{"compound": "Tl6WO12", "space_group": "R-3, rhombohedral", "method": "r2SCAN meta-GGA", "electron effective mass m* [mₑ]": 0.17}
{"compound": "delafossite AgCoO2", "space_group": "R-3m, rhombohedral", "method": "r2SCAN+U", "electron effective mass m* [mₑ]": 0.69}
{"compound": "Sr2YWO6", "space_group": "C2/m, monoclinic", "method": "r2SCAN+U", "electron effective mass m* [mₑ]": 1.00}
{"compound": "KPrP4O12", "space_group": "P21, monoclinic", "method": "r2SCAN meta-GGA", "electron effective mass m* [mₑ]": 0.61}
{"compound": "Ra2MgNpO6", "space_group": "Fm-3m, cubic", "method": "r2SCAN meta-GGA", "electron effective mass m* [mₑ]": 29.00}
{"compound": "Tl3DyAs2O6", "space_group": "P-3m1, trigonal", "method": "r2SCAN meta-GGA", "electron effective mass m* [mₑ]": 2.60}
{"compound": "Dy3CuSnS7", "space_group": "P63, hexagonal", "method": "r2SCAN meta-GGA", "electron effective mass m* [mₑ]": 0.75}
{"compound": "Li2PdTeO6", "space_group": "Pnn2, orthorhombic", "method": "r2SCAN meta-GGA", "electron effective mass m* [mₑ]": 3.60}